DFT results

Crystal & Symmetry & Method & Result \\
\hline
MgZn₂Se₃ & Cc, #9 & strained cells' levels (r²SCAN, without spin-orbit coupling) & deformation potential constant E1 for electrons 5.1 eV \\
HoPt (101) surface & Cmcm, #63 & r2SCAN meta-GGA & E_vac − EF 3.4 eV \\